First-principles data

Formula	Case	Method	Remark	Common logarithm of the fraction of sites occupied by the intact molecule at equilibrium at 250 °C, disregarding reactions
amorphous SiO$_{2}$ with 4.1 OH per 100 Å² of surface	tetrakis(ethylmethylamido)hafnium adsorbed on a full inhibitor layer of acetic acid (bound by AcOH + OH* → C2H3O2* + H2O; 3.4 per nm²), surface cell area 1.45 nm², p = 10 Pa	transition-state theory on HSE06-D3(BJ)//r2SCAN+rVV10	not checked against measurements; one patch of a glass that a learned potential made; the slab has a lower form; with estimated vibrations	-12.5